First-principles data

Task: estimate the SCAN+rVV10 result for Al2 Ga3 P4 Sb1(11-20) surface (No. 160) (film 3.9 angstroms in thickness).
Answer: electron affinity 3.69 eV